DFT results

* hexagonal CuLaSi (P6_3/mmc), uniaxially strained by -1.5% along [11-20]: GGA-PBEsol lowest optical phonon frequency at Γ (imaginary shown as negative) 80.37 cm⁻¹